Simulation summary

compound & symmetry & functional & result \\
\hline
Cs$_{8}$Mg$_{3}$Cd(SeO$_{4}$)$_{8}$·24H$_{2}$O & P-1, no. 2 & hybrid DFT (HSE06) & calculated electronic band gap E$_{g}$ with SOC included 6.10 eV \\
Cu$_{6}$ZnGe & P4/mmm, no. 123 & r2SCAN+rVV10 & K$_{0}$ 155 GPa \\